First-principles data

When an O atom (neighbours Ga at 1.83 Å (which has 4 O), Ga at 1.93 Å (5 O), Ga at 2.08 Å (5 O)) in a-InGaZnO4 (cooling rate 270 K/ps) (defect-free, quenched sample 5, 1 eV broadening, energy scale calibrated to ZnO's measured peak) is calculated with LAK with a full core hole on r²SCAN geometries (remark: such values missed their lab check; a learned potential made the glass), the rising-edge energy at 0.25 Mb in the O K-edge absorption spectrum is 532.18 eV, the O K-edge absorption centroid position in the 528–548 eV window is 538.78 eV, the O K-edge XANES peak energy (peak 1 of 3) is 534.2 eV, the O K-edge XAS peak position (peak 2 of 3) is 536.1 eV and the E_peak (O K-edge absorption, peak 3 of 3) is 539.7 eV.